With r2SCAN on r2SCAN+rVV10 geometries, we obtain for a C atom (bonded to 2 H and 2 C) of intact adsorbed EtCOOH on dried amorphous SiO2, with strained, exposed Si and 1.4 free OH per nm² (coverage 0.69 per nm²) (remark: one small patch, and a learned potential made the glass; the surface is metastable, as it has a lower form; at best metastable, as a reacted form is lower) an initial-state Bader charge of C (no core hole) of 0.04 e, a Bader charge on C in the core-hole state, including the charge of the hole of -1.06 e and an adsorbate Bader electron gain in the core-hole state (overstates charge transfer) of 0.10.